## Ni3(AsO4)2 in P-1, at 300 K
r²SCAN+U results
lattice thermal conductivity within one 100 nm grain (a): 4.3 W/(m K)
lattice thermal conductivity within one 100 nm grain (b): 3.8 W/(m K)
lattice thermal conductivity within one 100 nm grain (c): 3.6 W/(m K)

## C18H20CuN4O6 in P-1
r²SCAN+rVV10 results
mean on site force constant (N): 619 N/m
mean on site force constant (H): 228 N/m
mean on site force constant (Cu): 217 N/m
mean on site force constant (C): 814 N/m
mean on site force constant (O): 428 N/m

## rhombohedral Ca7NiIr2O12 in #155, at 300 K
r²SCAN+U results
lattice thermal conductivity within one 100 nm grain (a): 1.5 W/(m K)
lattice thermal conductivity within one 100 nm grain (b): 1.5 W/(m K)
lattice thermal conductivity within one 100 nm grain (c): 2.2 W/(m K)

## 15R-zinc monosulfide
r2SCAN results
remark: signs depend on the cell's orientation
piezoelectric strain coefficient (d15): -3.4 pC/N
piezoelectric strain coefficient (d22): 0.2 pC/N
piezoelectric strain coefficient (d31): -1.1 pC/N
piezoelectric strain coefficient (d33): 1.8 pC/N

## orthorhombic NaOsO3 in #62
r²SCAN and HSE06 results
static dielectric constant: 31.7

## Ni2HfSnO6 in R3, at 600 K
r²SCAN+U results
frequency below which heat is carried in 100 nm grains (50%): 79 cm-1
frequency below which heat is carried in 100 nm grains (90%): 205 cm-1

## tetragonal Na2PdH2 in #139
r²SCAN + SOC results
remark: The undoped crystal's own electrons and holes change the coefficient by 10 μV/K or more up to 10²⁰ per cm³ at 300 K, up to 10²¹ at 600 K and up to 10²¹ at 900 K, and the second set's often at heavier doping and lower temperature too. Those values, of which some even have their sign reversed, hang on the overlap, and on giving electrons and holes the same relaxation time. r2SCAN can close a real gap. HSE06 gives these bands no gap
undoped Seebeck coefficient (a, 300 K): -27 μV/K
undoped Seebeck coefficient (a, 600 K): -44 μV/K
undoped Seebeck coefficient (a, 900 K): -54 μV/K
undoped Seebeck coefficient (c, 300 K): -44 μV/K
undoped Seebeck coefficient (c, 600 K): -79 μV/K
undoped Seebeck coefficient (c, 900 K): -100 μV/K

## LaPd2F8 in C2/m
HSE06 results
electronic permittivity: 3.11
refractive index: 1.76
birefringence: 0.220
reflectance below the gap: 0.076
electronic polarisability: 16.1 Å³ per formula unit

## rhombohedral SrTi(BO3)2 in #148, at 600 K
r2SCAN results
lattice thermal conductivity (a): 3.6 W/(m K)
lattice thermal conductivity (b): 3.6 W/(m K)
lattice thermal conductivity (c): 1.8 W/(m K)

## hexagonal Fe6Ge2Si in #189
r2SCAN results
mean on site force constant (Fe): 147 N/m
mean on site force constant (Ge): 179 N/m
mean on site force constant (Si): 259 N/m

## tetragonal InGeMoO6 in #102
r²SCAN+U and HSE06 results
remark: signs depend on the cell's orientation
piezoelectric stress coefficient (e15): 0.72 C/m²
piezoelectric stress coefficient (e31): -0.03 C/m²
piezoelectric stress coefficient (e33): -0.51 C/m²

## orthorhombic zinc hydroxide fluoride (Zn(OH)F) in #62, at 300 K
r2SCAN results
frequency below which heat is carried in 100 nm grains (50%): 76 cm-1
frequency below which heat is carried in 100 nm grains (90%): 195 cm-1

## monoclinic GeSiS3 in #14
r²SCAN+rVV10 results
highest phonon frequency: 626 cm-1
highest longitudinal phonon frequency at gamma: 625 cm-1
mean phonon frequency: 254 cm-1
Debye temperature of the mean phonon frequency: 487 K
widest phonon gap: 54 cm-1
zero point energy: 47.2 meV/atom

## BaCrTeO6 in C2, at 600 K
r2SCAN results
frequency below which heat is carried in 100 nm grains (50%): 64 cm-1
frequency below which heat is carried in 100 nm grains (90%): 307 cm-1

## triclinic selenium monosulfide (SeS) in #1
r²SCAN+rVV10 and r²SCAN results
remark: signs depend on the cell's orientation
piezoelectric strain coefficient (d11): -76.1 pC/N
piezoelectric strain coefficient (d12): 61.3 pC/N
piezoelectric strain coefficient (d13): 3.6 pC/N
piezoelectric strain coefficient (d14): 51.2 pC/N
piezoelectric strain coefficient (d15): 3.0 pC/N
piezoelectric strain coefficient (d16): -10.8 pC/N

## cubic Ba2FeScO6 in #225
r²SCAN+U results
volume: 12.8 Å³/atom